Q: What does r²SCAN + T-matrix give for the Cuᵢ defect in wurtzite ZnO in P6₃mc, No. 186 (q = +1) (remark: not checked against measurements; the defect's scattering is probably a little low; a weak resonance can come from the cell's size)?
A: The phonon-scattering resonance frequency f_res is 1.6 THz.

Q: What does HSE06 (partly with r²SCAN force constants) + T-matrix give for the Ca_C defect in C in Fd-3m, No. 227 (q = -2) (remark: not checked against measurements; from a small supercell, whose images affect the defect strongly)?
A: The phonon-scattering resonance frequency f_res is 3.9 THz.

Task: estimate the PBEsol (partly with r²SCAN force constants) + T-matrix result for the Si_Hf defect in m-HfO₂ (neutral, Si relaxed off-center) (remark: not checked against measurements; the host's anharmonic force constants fit less well than usual; rough, as an atom is too loosely held to be harmonic).
Answer: phonon-scattering resonance frequency f_res 0.77 THz

Q: What does r²SCAN + T-matrix give for the Be_Ge defect in diamond-cubic Ge in Fd-3m, No. 227 (q = -2) (remark: not checked against measurements)?
A: The phonon-scattering resonance frequency f_res is 3.7 THz.